Calculated properties

YAg2Al(110) surface (space group Fm-3m, #225) (7.1 Å thick layer) was studied in HSE (remark: doubtful: it includes the strain energy of another functional's geometry), where its surface energy σ equals 1.1 J/m2.